Na$_5$LiCl$_4$Br$_2$ (space group C2) was studied in WC (remark: doubtful: it includes the strain energy of another functional's geometry), where its enthalpy of mixing ΔH$_{mix}$ from the Immm end members Li$_3$Cl$_2$Br and Na$_3$Cl$_2$Br equals 10.64 meV/atom.